DFT results

compound; system; functional; remark; result
low-density amorphous InGaZnO₄ (5.53 g/cm³); "O atom (bonded to 1 In and 2 Ga; 3.71 Å from the defect) at interstitial H (charge +1; as a hydroxyl; nearest metals In at 2.5 Å, In at 2.6 Å, Ga at 2.9 Å, In at 3.2 Å and In at 3.5 Å)"; r2SCAN; "such values missed their lab check; a learned potential made the glass; the sign means little, as η is near 1"; "oxygen-17 quadrupolar coupling C_Q 5.12 MHz; EFG asymmetry parameter η 0.96"
Ga-Zn-O in the amorphous phase (Ga:Zn at. ratio 1:5); O atom (bonded to 4 Zn at 1.93 to 2.08 Å), melt-quench model no. 7, without defects; LAK on r²SCAN geometries; "such values missed their lab check; a learned potential made the glass"; oxygen-17 quadrupolar coupling C_Q 3.79 MHz
In-Ga-O in the amorphous phase (In:Ga at. ratio 2:1); "O atom (bonded to 3 In and 1 Ga; 2.78 Å from the defect) at interstitial H (charge -1; as H on metal; nearest metals In at 2.0 Å, In at 2.0 Å, Ga at 3.0 Å, Ga at 3.2 Å and In at 3.5 Å)"; LAK on r²SCAN geometries; "such values missed their lab check; a learned potential made the glass; usually not the lowest form at this charge; includes a lasting rearrangement of the glass"; oxygen-17 quadrupolar coupling C_Q 2.33 MHz
non-crystalline In₂O₃; "O atom (bonded to 5 In; to 4 In without the defect; 3.79 Å from the defect) at an O vacancy holding two H (charge +2; as one H on metal and a hydroxyl; the missing O was bonded to 4 In; nearest metals In at 2.1 Å, In at 2.1 Å, In at 2.4 Å, In at 2.6 Å and In at 3.5 Å)"; r2SCAN; "such values missed their lab check; a learned potential made the glass; the sign means little, as η is near 1"; "oxygen-17 quadrupolar coupling C_Q -1.90 MHz; EFG asymmetry parameter η 0.91"
Ga-Zn-O in the amorphous phase (Ga:Zn at. ratio 1:2); "O atom (bonded to 1 Ga and 3 Zn; 3.38 Å from the defect) at an O vacancy (charge 0; the missing O was bonded to 1 Ga and 3 Zn; nearest metals Zn at 1.6 Å, Zn at 1.7 Å, Ga at 1.8 Å, Zn at 2.3 Å and Zn at 3.5 Å)"; r2SCAN; "such values missed their lab check; a learned potential made the glass"; "oxygen-17 quadrupolar coupling C_Q -3.58 MHz; EFG asymmetry parameter η 0.47"
amorphous In-Ga-Zn oxide (In:Ga:Zn = 2:1:3); "O atom (bonded to 3 In and 1 Zn; 2.96 Å from the defect) at an O vacancy (charge 0; the missing O was bonded to 1 Ga and 2 Zn; nearest metals Ga at 1.4 Å, Zn at 1.5 Å, Zn at 2.1 Å, Zn at 3.1 Å and In at 3.5 Å)"; LAK on r²SCAN geometries; "such values missed their lab check; a learned potential made the glass; the sign means little, as η is near 1"; oxygen-17 quadrupolar coupling C_Q 2.87 MHz
In-Ga-Zn oxide (amorphous, 2:1:1 metal atomic ratio); "O atom (bonded to 2 In and 1 Ga; 3.85 Å from the defect) at an O vacancy holding one H (charge -1; as H on metal; the missing O was bonded to 1 In, 1 Ga and 1 Zn; nearest metals Zn at 1.5 Å, Ga at 1.8 Å, In at 2.0 Å, Ga at 2.7 Å and Zn at 3.5 Å)"; HSE06 on r²SCAN geometries; "such values missed their lab check; a learned potential made the glass; the structure isn't a minimum in HSE06; it may ionize in a larger cell; metals trap two of the electrons, and in HSE06 such forms are almost never as stable as charge +1"; oxygen-17 quadrupolar coupling C_Q -5.27 MHz
Ga-Zn-O in the amorphous phase (Ga:Zn at. ratio 2:1); "O atom (bonded to 3 Ga; 3.36 Å from the defect) at interstitial H (charge -1; as H on metal; nearest metals Ga at 1.6 Å, Ga at 2.5 Å, Ga at 2.9 Å, Ga at 3.0 Å and Ga at 3.2 Å)"; HSE06 on r²SCAN geometries; "such values missed their lab check; a learned potential made the glass; usually not the lowest form at this charge"; oxygen-17 quadrupolar coupling C_Q 6.26 MHz
In-Ga-Zn oxide (amorphous, 10:1:1 metal atomic ratio); O atom (bonded to 4 In at 2.08 to 2.39 Å), melt-quench model no. 5, without defects; LAK on r²SCAN geometries; "such values missed their lab check; a learned potential made the glass; the sign means little, as η is near 1"; oxygen-17 quadrupolar coupling C_Q -2.12 MHz
In-Ga-Zn oxide (amorphous, 3:1:1 metal atomic ratio); "O atom (bonded to 3 In; 2.27 Å from the defect) at an O vacancy (charge +2; the missing O was bonded to 3 In and 1 Zn; nearest metals Zn at 2.1 Å, In at 2.3 Å, In at 2.4 Å, In at 2.6 Å and Ga at 3.8 Å)"; HSE06 on r²SCAN geometries; "such values missed their lab check; a learned potential made the glass"; oxygen-17 quadrupolar coupling C_Q 6.05 MHz
In-Ga-Zn oxide (amorphous, 2:3:1 metal atomic ratio); "O atom (bonded to 2 In and 1 Ga; 2.55 Å from the defect) at an O vacancy (charge +2; the missing O was bonded to 2 In, 1 Ga and 1 Zn; nearest metals In at 2.3 Å, Zn at 2.3 Å, In at 2.9 Å, Ga at 2.9 Å and Ga at 3.4 Å)"; r2SCAN; "such values missed their lab check; a learned potential made the glass"; "oxygen-17 quadrupolar coupling C_Q -3.03 MHz; EFG asymmetry parameter η 0.62"
amorphous In-Ga-Zn oxide (In:Ga:Zn = 3:2:1); "O atom (bonded to 3 In and 1 Zn; 2.98 Å from the defect) at an O vacancy (charge +2; the missing O was bonded to 1 In and 2 Ga; nearest metals Ga at 1.7 Å, In at 2.3 Å, Ga at 2.9 Å, Ga at 3.0 Å and In at 3.5 Å)"; HSE06 on r²SCAN geometries; "such values missed their lab check; a learned potential made the glass; the sign means little, as η is near 1"; oxygen-17 quadrupolar coupling C_Q -2.08 MHz
In-Ga-Zn oxide (amorphous, 2:1:2 metal atomic ratio); O atom (bonded to 1 In, 1 Ga and 1 Zn at 1.93 to 2.10 Å), melt-quench model no. 7, without defects; LAK on r²SCAN geometries; "such values missed their lab check; a learned potential made the glass"; oxygen-17 quadrupolar coupling C_Q 2.91 MHz
amorphous In-Zn oxide (In:Zn = 5:1); "O atom (bonded to 4 In; 2.48 Å from the defect) at an O vacancy (charge +2; the missing O was bonded to 3 In; nearest metals In at 1.9 Å, In at 2.0 Å, In at 2.2 Å, In at 3.7 Å and In at 3.9 Å)"; HSE06 on r²SCAN geometries; "such values missed their lab check; a learned potential made the glass"; oxygen-17 quadrupolar coupling C_Q 2.68 MHz
In-Ga-Zn oxide (amorphous, 1:4:1 metal atomic ratio); "O atom (bonded to 2 Ga and 1 Zn; 3.98 Å from the defect) at an O vacancy holding two H (charge 0; as two H on metals; the missing O was bonded to 1 In, 1 Ga and 1 Zn; nearest metals Ga at 1.7 Å, Zn at 2.1 Å, In at 2.3 Å, Ga at 3.3 Å and Ga at 3.7 Å)"; LAK on r²SCAN geometries; "such values missed their lab check; a learned potential made the glass; the sign means little, as η is near 1"; oxygen-17 quadrupolar coupling C_Q 5.10 MHz
In-Ga-Zn oxide (amorphous, 1:1:4 metal atomic ratio); "O atom (bonded to 1 In, 1 Ga and 1 Zn; 3.91 Å from the defect) at interstitial H (charge -1; as a hydroxyl; nearest metals Zn at 2.5 Å, In at 2.6 Å, Zn at 2.9 Å, In at 2.9 Å and Zn at 3.4 Å)"; LAK on r²SCAN geometries; "such values missed their lab check; a learned potential made the glass; metals trap two of the electrons, and in HSE06 such forms are almost never as stable as charge +1; includes a lasting rearrangement of the glass"; oxygen-17 quadrupolar coupling C_Q 4.78 MHz